hydroxylated (0001) surface of wurtzite ZnO, with bridging OH at 5.6 nm⁻², etch step *Zn + *OH + HF(g) + HF(g) → *Zn-F + HF(g) + H2O(g) (HF turning OH into H2O, with a second HF as the proton's relay), supercell cross-section 1.08 nm² by HSE06-D3(BJ)//r2SCAN+rVV10 (remark: the polar slab has an unscreened field; the saddle covers only a later part of the step) -> calculated thin-slab bandgap (transition state, surface states included) 2.89 eV
hydroxylated α-Al$_{2}$O$_{3}$(0001), with 15.3 bridging OH per nm², reaction O-H* + Ti(OEt)4 → O-Ti(OEt)3* + EtOH (first ligand exchange), slab area 1.37 nm² per cell by HSE06-D3(BJ)//r2SCAN+rVV10 -> calculated initial band gap E$_{g}$ of the thin slab with its surface states 5.60 eV, energy of the slab's highest occupied state with respect to vacuum prior to reaction -6.36 eV, slab LUMO energy relative to vacuum before the reaction step -0.76 eV, calculated electronic gap of the thin slab model with its surface states in the TS structure 5.26 eV, calculated thin-slab E$_{g}$ including surface states after reaction and desorption of any gaseous byproduct 5.15 eV, highest occupied level of the slab relative to the vacuum level after the reaction and removal of any gaseous product -6.42 eV
β-Si$_{3}$N$_{4}$(0001) surface with 6.0 NH$_{2}$ groups and 6.0 NH groups per nm², etch step (*N)2(*NH)Si(OH) + H2O(g) + H2O(g) → (*N)(*NH)Si(OH)2 + *NH + H2O(g) (H2O breaking the Si-N back bond (to *N), with a second H2O as the proton's relay), supercell cross-section 1.50 nm² by r2SCAN+rVV10 -> calculated energy gap E$_{g}$ of the thin slab with its surface states prior to the reaction 3.91 eV, calculated E$_{g}$ (thin slab with surface states, after the step, any gaseous product desorbed) 3.68 eV
H:Si(100)-2×1 with both atoms of every dimer singly terminated, reaction Si-H* + BCl3 → Si-Cl* + BHCl2 (ligand's swap with surface hydrogen), slab area 1.18 nm² per cell by HSE06-D3(BJ)//r2SCAN+rVV10 (remark: its k-points omit Γ, so the gap may be too wide) -> calculated initial band gap E$_{g}$ of the thin slab with its surface states 2.12 eV, energy of the slab's highest occupied state with respect to vacuum prior to reaction -5.50 eV, slab LUMO energy relative to vacuum before the reaction step -3.38 eV, calculated electronic gap of the thin slab model with its surface states in the TS structure 2.00 eV, calculated thin-slab E$_{g}$ including surface states after reaction and desorption of any gaseous byproduct 2.10 eV, highest occupied level of the slab relative to the vacuum level after the reaction and removal of any gaseous product -5.72 eV
α-cristobalite SiO$_{2}$(101) with a single-silanol surface concentration of 4.9 × 10¹⁴ cm⁻², reaction O-SiH3* + O → O-SiH2* + OH (hydrogen abstraction by a radical; following O-H* + SiH3(NiPr2) → O-SiH3* + HNiPr2; the grafted Si is bonded to one O of the surface), slab area 1.63 nm² per cell by HSE06-D3(BJ)//r2SCAN+rVV10 -> calculated initial band gap E$_{g}$ of the thin slab with its surface states 7.51 eV, energy of the slab's highest occupied state with respect to vacuum prior to reaction -8.85 eV, slab LUMO energy relative to vacuum before the reaction step -1.34 eV, calculated thin-slab E$_{g}$ including surface states after reaction and desorption of any gaseous byproduct 3.08 eV, highest occupied level of the slab relative to the vacuum level after the reaction and removal of any gaseous product -6.02 eV, slab LUMO energy relative to vacuum after the reaction step (any gaseous product removed) -2.93 eV
clean AlN(0001) (2×2) Al-adatom surface, reaction Zn(C2H5)2(g) → ZnC2H5* + C2H5* (dissociative adsorption; ZnC2H5 goes to the Al adatom and C2H5 to the Al rest atom) at an adatom and the nearest rest atom (bare Al and bare Al), slab area 1.00 nm² per cell by HSE06-D3(BJ)//r2SCAN+rVV10 (remark: its k-points omit Γ, so the gap may be too wide) -> calculated initial band gap E$_{g}$ of the thin slab with its surface states 1.88 eV, energy of the slab's highest occupied state with respect to vacuum prior to reaction -4.65 eV, slab LUMO energy relative to vacuum before the reaction step -2.78 eV, calculated final-state thin-slab band gap (products adsorbed, surface states included) 1.39 eV
(100) germanium with a 2×1 dimer reconstruction and every dimer atom singly F-terminated, etch step (*Ge)2(*GeF)GeF + H2O(g) + H2O(g) → (*Ge)2(*GeF)Ge(OH) + HF(g) + H2O(g) (H2O replacing F, with a second H2O as the proton's relay), supercell cross-section 1.28 nm² by r2SCAN+rVV10 (remark: its k-points omit Γ, so the gap may be too wide) -> calculated energy gap E$_{g}$ of the thin slab with its surface states prior to the reaction 1.36 eV, calculated E$_{g}$ (thin slab with surface states, after the step, any gaseous product desorbed) 1.35 eV